Relaxed structures from a DFT study of these cases:
- a Ga vacancy with added 3 H near the interface of SiO2 on the polar faces of GaN
- a Ga vacancy near the interface of SiO2 on the polar faces of GaN

They can include metastable forms and reference structures, such as a clean host or a free molecule. Learned potentials proposed many of the starting structures, and made any amorphous part.

A periodic cell (Ga78H9N75O73Si33, charge +6), relaxed in r2SCAN:
268
Lattice="11.4786 0 0 -0.4415 11.4701 0 0.483 -0.349 25.1699" pbc="T T T"
N 2.263 8.844 0.363
N 8.482 7.049 0.469
N 4.583 11.135 0.518
N 9.389 4.137 0.691
N 6.26 4.825 0.739
N 3.184 5.709 0.708
N 0.102 6.459 0.654
N 5.389 7.951 0.73
N 1.863 0.457 0.79
N 10.286 1.16 0.835
N 7.199 1.891 0.837
N 0.975 3.444 0.8
Ga 7.264 8.52 0.757
N 10.683 9.527 0.771
N 7.711 10.344 0.796
N 4.088 2.708 0.913
Ga 3.995 9.399 1.034
Ga 1.838 7.072 1.171
Ga 10.25 7.701 1.177
Ga 0.993 10.094 1.237
Ga 6.74 0.091 1.295
Ga 3.681 0.875 1.268
Ga 11.124 4.729 1.317
Ga 8.03 5.355 1.26
Ga 4.965 6.084 1.274
Ga 0.528 1.68 1.43
Ga 8.972 2.388 1.396
Ga 2.718 3.945 1.363
Ga 9.453 10.87 1.412
Ga 5.86 3.107 1.452
N 4.024 9.357 3.102
N 8.075 5.451 3.23
N 1.84 7.065 3.178
N 10.236 7.773 3.196
Ga 5.392 8.088 3.212
N 0.984 10.072 3.232
N 6.717 0.131 3.279
N 3.647 0.887 3.286
N 2.729 3.932 3.31
N 11.136 4.719 3.302
N 0.555 1.664 3.377
N 8.932 2.416 3.373
N 5.841 3.145 3.384
N 4.955 6.234 3.428
N 9.416 10.845 3.361
N 7.135 8.532 3.702
Ga 3.049 5.73 3.796
Ga 1.884 0.37 3.915
Ga 9.393 4.196 3.948
Ga 6.379 4.891 3.867
Ga 0.085 6.519 3.866
Ga 8.556 7.187 3.856
Ga 2.298 8.822 3.851
Ga 10.72 9.538 3.902
Ga 7.641 10.424 3.873
Ga 4.517 11.097 3.886
Ga 10.281 1.159 3.991
Ga 7.174 1.885 3.981
Ga 4.052 2.659 3.954
Ga 0.967 3.444 3.957
Ga 4.914 6.223 5.709
Ga 7.147 8.549 5.739
N 3.118 5.742 5.792
N 2.298 8.832 5.839
N 1.878 0.378 5.901
N 7.144 1.918 5.946
N 4.061 2.706 5.936
N 0.974 3.457 5.91
N 9.35 4.235 5.925
N 6.31 4.979 5.868
N 0.099 6.528 5.875
N 8.511 7.23 5.888
N 10.706 9.552 5.889
N 7.614 10.377 5.91
N 4.528 11.105 5.877
N 10.268 1.153 5.96
N 5.36 7.997 6.278
Ga 3.623 0.909 6.538
Ga 0.578 1.668 6.538
Ga 8.924 2.433 6.52
Ga 5.83 3.217 6.531
Ga 2.721 3.981 6.519
Ga 11.136 4.729 6.507
Ga 1.875 7.055 6.459
Ga 10.245 7.795 6.519
Ga 3.983 9.402 6.518
Ga 9.393 10.819 6.536
Ga 6.723 0.132 6.553
Ga 8.037 5.5 6.571
Ga 0.965 10.094 6.558
H 5.458 7.747 7.256
N 1.966 7.075 8.42
N 6.734 0.144 8.546
N 3.637 0.937 8.51
N 0.623 1.685 8.512
N 8.909 2.427 8.471
N 5.828 3.276 8.515
N 2.72 4.028 8.487
N 11.15 4.729 8.477
N 10.259 7.811 8.507
N 3.964 9.465 8.487
N 9.445 10.828 8.508
N 8.019 5.496 8.591
N 0.971 10.106 8.566
N 7.129 8.68 8.694
H 4.603 8.751 8.815
N 6.417 7.862 8.902
Ga 10.321 1.199 9.037
Ga 0.183 6.527 9.015
Ga 4.032 2.741 9.115
Ga 7.152 1.958 9.165
Ga 0.959 3.442 9.219
Ga 9.436 4.137 9.153
Ga 2.267 8.84 9.209
Ga 4.506 11.195 9.213
Ga 1.903 0.413 9.257
Ga 2.927 5.706 9.314
Ga 10.732 9.565 9.284
Ga 7.779 10.734 9.349
Ga 8.872 6.966 9.449
Ga 6.506 4.741 9.49
H 5.437 7.935 10.639
N 10.239 1.186 10.913
N 0.246 6.546 10.884
N 3.998 2.782 10.993
N 7.124 1.968 11.113
N 9.371 4.222 11.086
N 3.288 5.801 11.13
N 2.399 8.818 11.13
N 0.915 3.448 11.24
N 7.749 10.384 11.194
N 4.527 11.175 11.165
N 1.928 0.433 11.306
N 8.544 7.266 11.274
N 10.792 9.495 11.314
N 6.242 4.959 11.368
N 5.468 8.08 11.648
Ga 8.938 2.42 11.714
Ga 11.131 4.864 11.669
Ga 4.085 9.427 11.74
Ga 6.775 0.194 11.826
Ga 3.733 1.074 11.828
Ga 0.43 1.583 11.787
Ga 1.915 7.047 11.848
Ga 10.418 7.617 11.845
Ga 9.575 10.936 11.804
Ga 5.71 3.088 11.865
Ga 2.727 3.99 11.862
Ga 8.065 5.437 11.921
Ga 1.1 10.073 11.967
Ga 7.328 8.643 12.059
Ga 4.911 6.228 12.189
O 10.636 6.089 13.088
O 10.982 0.397 13.232
O 4.91 2.005 13.247
H 1.723 6.85 13.343
O 8.886 1.961 13.449
H 2.798 4.063 13.378
O 6.152 11.04 13.459
O 8.244 5.252 13.663
O 1.546 9.759 13.659
O 7.583 8.868 13.813
O 4.801 6.271 13.957
Si 9.809 0.961 14.329
Si 9.666 5.583 14.351
Si 7.119 10.273 14.522
O 8.502 11.127 14.74
Si 5.001 2.428 14.886
O 6.096 3.64 14.867
O 10.28 4.243 14.944
O 3.136 8.048 14.908
O 3.623 10.605 14.935
Si 2.419 9.502 14.996
O 3.542 2.914 15.342
Si 3.875 6.646 15.258
O 9.659 6.838 15.341
O 2.757 5.46 15.384
O 10.546 1.696 15.533
O 5.507 1.171 15.735
O 1.03 3.401 15.751
O 6.13 10.199 15.796
Si 10.934 3.204 16.015
Si 2.511 3.981 16.017
O 7.351 5.911 16.022
Si 4.763 11.064 16.018
Si 6.787 4.372 16.175
O 1.545 9.663 16.312
Si 8.513 6.983 16.483
O 4.71 6.811 16.649
O 7.943 3.381 16.701
O 8.207 8.565 16.669
O 10.499 9.917 16.855
O 5.606 4.469 17.28
O 10.362 3.404 17.517
Si 0.488 9.646 17.522
Si 9.038 9.686 17.526
O 4.187 10.836 17.494
O 2.681 4.071 17.586
O 8.11 10.998 17.692
Si 5.241 5.925 17.934
O 9.094 6.49 17.902
Si 8.82 3.244 18.077
O 0.543 8.193 18.248
O 0.868 10.827 18.577
O 6.582 6.431 18.723
O 8.565 1.847 18.816
Si 4.853 -0.13 19.026
Si 7.99 0.352 18.991
Si 2.715 4.867 18.981
O 4.06 5.778 19.014
O 9.403 9.232 19.046
O 6.397 0.322 19.119
O 8.345 4.38 19.136
Si 8.113 5.983 19.093
O 1.425 5.823 19.172
O 3.95 1.194 19.29
Si 0.989 7.334 19.546
O 2.793 3.678 20.045
O 4.027 10.082 20.002
Si 1.166 -0.132 20.116
O 2.282 8.048 20.209
Si 3.084 2.122 20.311
O 8.117 11.119 20.347
O 1.624 1.396 20.375
Si 9.396 10.144 20.397
O 8.568 6.65 20.485
O 11.22 7.244 20.605
O 10.676 11.108 20.588
Si 2.869 9.384 20.895
O 1.67 10.448 21.079
Si 9.762 7.422 21.251
O 9.367 8.98 21.53
O 3.982 2.253 21.662
O 5.364 0.07 22.266
O 3.264 8.938 22.44
Si 4.845 1.502 22.759
O 9.734 6.739 22.763
O 1.091 7.641 23.45
O 6.104 2.235 23.546
O 4.894 4.411 23.541
O 11.099 4.526 23.518
O 2.287 4.986 23.549
O 5.72 8.927 23.494
O 9.651 2.235 23.619
O 6.889 6.461 23.606
O 1.066 1.199 23.705
O 8.442 4.662 23.71
Si 2.244 8.715 23.68
Ga 5.612 10.702 23.663
O 7.384 11.102 23.68
Ga 0.739 5.898 23.823
Si 8.538 6.658 23.832
O 4.224 6.862 23.781
O 1.588 10.199 23.837
O 9.936 10.573 23.781
O 3.692 1.025 23.901
Ga 6.607 4.008 23.91
Ga 10.789 0.868 23.994
Si 9.825 3.763 24.045
Si 5.681 7.48 24.023
O 8.29 8.415 23.996
Si 3.731 5.329 24.051
Si 8.472 10.045 24.115
Si 2.282 0.287 24.176
H 1.45 3.051 24.943
H 11.12 9.3 24.921
H 7.668 1.538 24.978
H 4.644 2.389 25.066

A periodic cell (Ga78H9N75O73Si33, charge +6), relaxed in r2SCAN:
268
Lattice="11.4786 0 0 -0.4415 11.4701 0 0.483 -0.349 25.1699" pbc="T T T"
N 2.276 8.835 0.361
N 8.496 7.041 0.465
N 4.597 11.123 0.511
N 9.404 4.127 0.689
N 6.271 4.817 0.736
N 3.196 5.701 0.702
N 0.118 6.449 0.65
N 5.401 7.944 0.714
N 1.877 0.446 0.791
N 10.301 1.149 0.834
N 7.214 1.88 0.829
N 0.989 3.433 0.799
Ga 7.274 8.512 0.756
N 10.699 9.52 0.768
N 7.725 10.335 0.793
N 4.099 2.697 0.906
Ga 4.009 9.388 1.032
Ga 8.043 5.346 1.248
Ga 1.853 7.065 1.169
Ga 10.267 7.694 1.167
Ga 1.009 10.083 1.241
Ga 6.752 0.08 1.29
Ga 3.696 0.863 1.266
Ga 11.14 4.72 1.311
Ga 4.976 6.081 1.264
Ga 0.543 1.669 1.43
Ga 8.985 2.376 1.389
Ga 5.871 3.093 1.437
Ga 2.733 3.936 1.359
Ga 9.467 10.86 1.411
N 4.038 9.349 3.095
N 8.088 5.444 3.224
N 1.856 7.059 3.178
N 10.255 7.768 3.186
Ga 5.403 8.083 3.221
N 1.004 10.06 3.235
N 6.731 0.122 3.274
N 3.662 0.875 3.282
N 2.743 3.921 3.306
N 11.154 4.711 3.301
N 0.57 1.653 3.378
N 8.946 2.404 3.37
N 5.851 3.128 3.369
N 4.964 6.226 3.412
N 9.431 10.835 3.359
N 7.15 8.528 3.688
Ga 6.38 4.878 3.834
Ga 3.059 5.72 3.792
Ga 8.569 7.191 3.828
Ga 1.901 0.359 3.917
Ga 9.41 4.184 3.925
Ga 0.101 6.515 3.861
Ga 2.322 8.814 3.863
Ga 10.74 9.53 3.901
Ga 7.655 10.418 3.872
Ga 4.532 11.086 3.89
Ga 10.296 1.146 3.989
Ga 7.184 1.875 3.974
Ga 4.066 2.646 3.95
Ga 0.984 3.432 3.954
Ga 4.925 6.216 5.694
Ga 7.161 8.543 5.739
N 6.315 4.957 5.832
N 3.132 5.729 5.79
N 2.333 8.822 5.847
N 1.894 0.367 5.9
N 7.159 1.914 5.941
N 4.075 2.694 5.934
N 0.989 3.444 5.91
N 9.374 4.218 5.921
N 0.115 6.523 5.874
N 8.535 7.226 5.859
N 10.729 9.544 5.888
N 7.628 10.37 5.906
N 4.546 11.097 5.872
N 10.281 1.141 5.963
N 5.386 7.976 6.244
Ga 8.054 5.482 6.447
Ga 3.641 0.892 6.542
Ga 0.594 1.652 6.537
Ga 8.935 2.418 6.507
Ga 5.841 3.206 6.526
Ga 2.738 3.97 6.516
Ga 11.161 4.726 6.491
Ga 1.895 7.049 6.466
Ga 10.26 7.791 6.513
Ga 9.405 10.801 6.533
Ga 6.733 0.126 6.558
Ga 4.019 9.396 6.575
Ga 0.997 10.077 6.562
H 5.447 7.77 7.241
H 6.897 6.437 8.119
N 1.95 7.062 8.423
N 6.746 0.176 8.541
N 3.647 0.931 8.511
N 0.62 1.666 8.514
N 8.908 2.436 8.463
N 5.831 3.273 8.517
N 2.733 4.021 8.489
N 11.168 4.733 8.465
N 7.63 5.826 8.495
N 10.222 7.808 8.505
N 4.092 9.425 8.502
N 9.433 10.792 8.509
N 1.015 10.075 8.565
N 5.888 8.224 8.925
N 6.912 8.726 8.907
Ga 10.319 1.145 9.034
Ga 0.154 6.551 9.026
Ga 4.037 2.719 9.122
Ga 1.922 0.388 9.249
Ga 7.149 1.952 9.18
Ga 1.002 3.418 9.219
Ga 9.623 3.986 9.227
Ga 2.398 8.822 9.185
Ga 4.523 11.148 9.19
Ga 2.921 5.711 9.317
Ga 10.766 9.555 9.274
Ga 7.73 10.64 9.316
Ga 8.687 7.196 9.405
Ga 6.403 4.722 9.55
H 5.434 7.91 10.69
N 10.228 1.201 10.908
N 0.245 6.555 10.887
N 3.999 2.781 11.001
N 7.117 1.978 11.125
N 9.351 4.245 11.063
N 3.287 5.795 11.135
N 2.401 8.815 11.122
N 0.903 3.449 11.236
N 7.747 10.39 11.197
N 4.532 11.173 11.161
N 1.926 0.43 11.299
N 8.52 7.293 11.276
N 10.79 9.502 11.302
N 6.225 4.952 11.41
Ga 8.919 2.416 11.726
Ga 11.143 4.886 11.678
N 5.459 8.068 11.699
Ga 4.088 9.419 11.713
Ga 6.774 0.186 11.815
Ga 3.735 1.061 11.822
Ga 0.426 1.574 11.785
Ga 1.916 7.056 11.845
Ga 10.405 7.625 11.819
Ga 9.562 10.938 11.792
Ga 5.704 3.078 11.905
Ga 2.726 3.989 11.866
Ga 8.046 5.474 11.908
Ga 1.106 10.066 11.954
Ga 7.306 8.666 12.085
Ga 4.889 6.236 12.229
O 10.623 6.09 13.082
O 10.978 0.404 13.221
O 4.888 2.003 13.263
H 1.725 6.841 13.338
H 2.765 4.059 13.384
O 8.922 2.013 13.466
O 6.172 11.117 13.479
O 8.247 5.231 13.64
O 1.54 9.763 13.653
O 7.574 8.908 13.832
O 4.785 6.239 13.996
Si 9.824 0.981 14.333
Si 9.656 5.584 14.348
Si 7.118 10.319 14.532
O 8.509 11.16 14.756
Si 4.985 2.434 14.898
O 6.092 3.636 14.867
O 3.135 8.056 14.907
O 3.619 10.613 14.935
O 10.273 4.258 14.965
Si 2.415 9.51 14.989
O 3.529 2.94 15.34
Si 3.859 6.654 15.282
O 9.637 6.853 15.321
O 2.728 5.484 15.422
O 10.568 1.705 15.537
O 5.478 1.187 15.763
O 1.023 3.422 15.779
O 6.128 10.229 15.805
Si 10.93 3.216 16.031
Si 2.504 3.996 16.038
O 7.342 5.914 16.007
Si 4.75 11.073 16.026
Si 6.779 4.375 16.174
O 1.54 9.67 16.306
Si 8.501 6.987 16.476
O 7.933 3.387 16.707
O 4.694 6.827 16.672
O 8.198 8.566 16.678
O 10.497 9.911 16.855
O 5.598 4.48 17.277
O 10.35 3.404 17.53
Si 0.488 9.644 17.519
Si 9.037 9.685 17.529
O 4.171 10.831 17.499
O 2.7 4.057 17.605
O 8.115 11 17.697
Si 5.236 5.931 17.945
O 9.089 6.479 17.887
Si 8.807 3.245 18.084
O 0.55 8.189 18.241
O 0.864 10.822 18.579
O 6.582 6.439 18.721
O 8.551 1.848 18.823
Si 4.848 -0.132 19.027
Si 7.986 0.349 18.994
Si 2.72 4.861 18.996
O 4.066 5.77 19.035
O 9.405 9.231 19.05
O 6.392 0.313 19.115
O 8.333 4.381 19.143
Si 8.112 5.985 19.089
O 1.429 5.819 19.17
O 3.949 1.195 19.294
Si 0.994 7.331 19.541
O 4.024 10.082 20.006
Si 1.164 -0.138 20.119
O 2.785 3.676 20.066
O 2.287 8.042 20.207
Si 3.084 2.118 20.32
O 1.627 1.388 20.383
Si 9.395 10.143 20.4
O 8.114 11.115 20.351
O 8.573 6.656 20.476
O 11.225 7.245 20.599
O 10.673 11.11 20.591
Si 2.869 9.378 20.895
O 1.663 10.435 21.081
Si 9.767 7.422 21.246
O 9.371 8.978 21.532
O 3.988 2.245 21.667
O 5.38 0.064 22.26
O 3.269 8.932 22.439
Si 4.857 1.492 22.757
O 9.741 6.731 22.754
O 1.1 7.632 23.45
O 6.115 2.227 23.545
O 4.907 4.404 23.537
O 11.111 4.518 23.515
O 2.3 4.976 23.541
O 5.736 8.916 23.47
O 9.666 2.224 23.617
O 6.902 6.451 23.598
O 1.082 1.192 23.706
O 8.455 4.649 23.708
Si 2.252 8.706 23.68
Ga 5.626 10.689 23.654
O 7.398 11.093 23.677
Ga 0.754 5.888 23.819
Si 8.549 6.655 23.827
O 4.235 6.854 23.774
O 1.595 10.189 23.838
O 9.951 10.564 23.78
O 3.708 1.008 23.9
Ga 6.62 4 23.904
Ga 10.805 0.858 23.991
Si 9.838 3.752 24.041
Si 3.743 5.322 24.044
Si 5.694 7.473 24.011
O 8.302 8.407 23.993
Si 8.486 10.037 24.113
Si 2.296 0.276 24.177
H 1.464 3.037 24.942
H 11.139 9.298 24.919
H 7.685 1.523 24.97
H 4.65 2.376 25.059

A periodic cell (Ga78H9N75O73Si33, charge +6), relaxed in r2SCAN:
268
Lattice="11.4786 0 0 -0.4415 11.4701 0 0.483 -0.349 25.1699" pbc="T T T"
N 2.265 8.855 0.366
N 8.472 7.185 0.484
N 4.587 11.161 0.546
N 0.102 6.47 0.648
N 9.389 4.165 0.665
N 6.254 4.857 0.742
N 3.19 5.721 0.704
N 1.871 0.463 0.807
N 7.208 1.923 0.841
N 0.984 3.457 0.8
N 5.404 7.986 0.787
N 10.698 9.563 0.782
N 7.724 10.373 0.828
N 10.31 1.19 0.858
N 4.093 2.726 0.903
Ga 4 9.42 1.028
Ga 8.031 5.407 1.165
Ga 4.968 6.111 1.248
Ga 1.844 7.081 1.156
Ga 10.273 7.737 1.166
Ga 7.27 8.567 1.178
Ga 6.744 0.127 1.3
Ga 3.689 0.896 1.273
Ga 11.12 4.74 1.292
Ga 1.007 10.104 1.253
Ga 0.549 1.698 1.447
Ga 8.982 2.421 1.379
Ga 5.866 3.137 1.436
Ga 2.727 3.961 1.354
Ga 9.472 10.906 1.429
N 4.019 9.384 3.118
N 8.087 5.48 3.19
N 1.849 7.084 3.171
N 10.253 7.8 3.19
Ga 5.36 8.102 3.218
N 0.995 10.09 3.246
N 6.725 0.146 3.29
N 3.649 0.908 3.289
N 2.736 3.946 3.307
N 11.149 4.734 3.293
N 7.191 8.557 3.333
N 0.566 1.68 3.396
N 8.942 2.433 3.369
N 5.847 3.154 3.371
N 9.424 10.863 3.38
N 4.957 6.256 3.464
Ga 6.388 4.905 3.813
Ga 3.05 5.745 3.786
Ga 0.093 6.54 3.841
Ga 8.552 7.225 3.798
Ga 7.642 10.416 3.847
Ga 1.896 0.386 3.923
Ga 4.064 2.674 3.946
Ga 9.397 4.219 3.899
Ga 2.307 8.838 3.863
Ga 10.734 9.558 3.903
Ga 4.519 11.12 3.887
Ga 10.287 1.178 3.989
Ga 7.183 1.903 3.968
Ga 0.977 3.461 3.954
Ga 4.934 6.251 5.665
N 6.315 4.979 5.825
N 3.135 5.761 5.78
N 8.518 7.264 5.828
N 2.321 8.845 5.845
N 1.883 0.391 5.914
N 7.162 1.937 5.937
N 4.076 2.714 5.929
N 0.986 3.471 5.921
N 9.364 4.246 5.907
N 0.101 6.552 5.855
Ga 7.195 8.578 5.926
N 10.722 9.573 5.893
N 7.62 10.38 5.884
N 4.533 11.133 5.864
N 10.274 1.168 5.973
N 5.403 8.01 6.256
Ga 8.044 5.501 6.437
Ga 1.886 7.065 6.441
Ga 6.714 0.158 6.538
Ga 3.631 0.921 6.543
Ga 0.587 1.676 6.541
Ga 8.93 2.448 6.507
Ga 5.841 3.229 6.519
Ga 2.752 4.003 6.49
Ga 11.146 4.761 6.466
Ga 10.262 7.82 6.508
Ga 9.41 10.832 6.534
Ga 4.01 9.433 6.562
Ga 0.99 10.098 6.564
H 5.411 7.839 7.265
H 6.912 6.442 8.134
N 11.143 4.78 8.437
N 1.934 7.065 8.389
N 6.73 0.182 8.513
N 3.624 0.953 8.521
N 0.611 1.69 8.548
N 8.909 2.447 8.473
N 5.838 3.274 8.511
N 2.765 4.054 8.453
N 7.658 5.828 8.477
N 10.21 7.844 8.502
N 4.065 9.447 8.465
N 9.413 10.807 8.52
N 0.997 10.087 8.581
N 6.901 8.648 8.923
Ga 10.294 1.154 9.047
Ga 0.146 6.593 9.018
Ga 4.04 2.737 9.119
Ga 1.018 3.504 9.107
Ga 2.407 8.819 9.101
Ga 1.918 0.377 9.247
Ga 7.147 1.95 9.186
Ga 9.623 4.003 9.226
N 5.898 8.144 9.154
Ga 4.505 11.148 9.168
Ga 2.938 5.743 9.29
Ga 10.764 9.58 9.316
Ga 7.681 10.603 9.275
Ga 8.687 7.211 9.416
Ga 6.423 4.727 9.533
N 0.247 6.62 10.881
N 10.268 1.218 10.96
N 4.004 2.774 10.998
N 2.538 8.702 11.026
N 7.135 1.984 11.135
N 0.952 3.601 11.104
N 9.376 4.24 11.071
N 3.314 5.801 11.099
N 7.674 10.403 11.147
N 4.509 11.18 11.135
N 8.554 7.294 11.284
N 10.751 9.552 11.34
N 1.874 0.481 11.441
N 6.25 4.946 11.385
H 1.885 9.397 11.359
Ga 0.515 1.804 11.467
Ga 11.145 4.949 11.641
N 5.541 8.072 11.596
Ga 4.247 9.349 11.568
Ga 9.413 10.932 11.742
Ga 6.738 0.192 11.812
Ga 8.925 2.429 11.763
Ga 2.779 4.038 11.836
Ga 1.942 7.032 11.842
Ga 10.411 7.667 11.839
Ga 3.74 1.056 11.853
Ga 5.711 3.092 11.896
Ga 8.054 5.488 11.9
Ga 4.954 6.339 12.119
Ga 7.271 8.651 12.056
Ga 0.495 10.576 12.591
O 10.651 6.08 13.088
O 4.905 1.972 13.243
O 10.845 -0.055 13.336
H 1.758 6.803 13.33
O 9.001 1.802 13.435
H 2.682 4.011 13.35
O 6.202 11.155 13.491
O 8.284 5.159 13.616
O 1.565 9.597 13.592
O 7.69 8.987 13.772
O 4.788 6.197 13.899
Si 9.686 5.517 14.335
Si 9.816 0.806 14.412
Si 7.086 10.298 14.548
Si 5.005 2.371 14.885
O 6.126 3.559 14.86
O 10.281 4.158 14.916
O 3.179 8.01 14.925
Si 2.407 9.423 14.998
O 3.522 10.607 14.96
O 8.391 11.168 15.013
Si 3.922 6.594 15.228
O 3.55 2.884 15.315
O 9.671 6.764 15.335
O 2.78 5.435 15.386
O 10.7 1.604 15.463
O 5.477 1.113 15.748
O 1.053 3.398 15.737
O 6.024 10.095 15.749
Si 10.971 3.132 15.982
Si 2.538 3.956 16.008
O 7.397 5.798 16.01
Si 4.704 11.011 16.023
Si 6.814 4.27 16.179
O 1.458 9.554 16.262
Si 8.531 6.892 16.486
O 4.776 6.734 16.614
O 7.953 3.259 16.7
O 8.18 8.464 16.663
O 10.451 9.858 16.854
O 5.632 4.385 17.279
O 10.376 3.283 17.479
Si 0.444 9.577 17.515
Si 8.987 9.601 17.522
O 4.16 10.786 17.51
O 2.721 4.008 17.575
O 8.032 10.887 17.716
Si 5.279 5.853 17.916
O 9.131 6.408 17.899
Si 8.842 3.134 18.07
O 0.506 8.145 18.276
O 0.866 10.778 18.529
O 6.625 6.343 18.71
O 8.59 1.744 18.822
Si 4.834 -0.173 19.04
Si 7.967 0.267 19.016
Si 2.741 4.821 18.961
O 4.089 5.728 18.989
O 9.371 9.141 19.032
O 6.374 0.286 19.144
O 8.385 4.288 19.116
O 1.451 5.779 19.126
Si 8.155 5.893 19.094
O 3.935 1.154 19.297
Si 0.991 7.268 19.552
O 2.791 3.641 20.037
O 4.009 10.037 20.009
Si 1.146 -0.178 20.069
O 2.277 7.994 20.212
O 1.591 1.355 20.328
Si 3.051 2.08 20.303
Si 9.393 10.063 20.375
O 8.091 11.014 20.364
O 8.608 6.552 20.491
O 10.65 11.064 20.51
O 11.249 7.111 20.637
Si 2.846 9.341 20.894
O 1.635 10.4 21.046
Si 9.787 7.337 21.268
O 9.446 8.906 21.501
O 3.906 2.195 21.681
O 5.365 0.039 22.238
O 3.237 8.913 22.442
Si 4.817 1.455 22.744
O 9.704 6.731 22.823
O 4.918 4.428 23.517
O 11.076 4.52 23.498
O 2.31 5.033 23.538
O 1.066 7.642 23.472
O 6.044 2.19 23.55
O 9.712 2.185 23.606
O 5.688 8.974 23.567
O 1.122 1.222 23.709
O 8.363 4.43 23.652
O 6.969 6.542 23.671
Si 2.226 8.71 23.689
Ga 5.619 10.748 23.683
O 7.81 -0.249 23.777
Ga 0.723 5.884 23.808
O 4.291 6.877 23.82
O 1.569 10.194 23.843
O 9.937 10.617 23.813
O 3.723 0.958 23.923
Ga 6.612 3.941 23.86
Si 8.544 7.011 23.89
O 8.288 8.601 23.872
Ga 10.857 0.879 24.009
Si 9.792 3.729 23.993
Si 3.762 5.352 24.038
Si 5.735 7.524 24.089
Si 2.296 0.271 24.196
Si 8.461 10.156 24.19
H 1.46 3.042 24.944
H 11.13 9.347 24.933
H 7.686 1.542 24.982
H 4.657 2.394 25.055
